Simulation summary

According to RPBE, fluorine as an impurity at the asymmetrical 52.2° (3 -4 0)//(2 -11 10) boundary (Σ = 75) in b.c.c. molybdenum (lowest-energy structure located, 1.34 solutes per nm²) (remark: not checked against measurements) has an average E_seg per solute atom with respect to the preferred site in bulk Mo, negative if bound of -2.91 eV.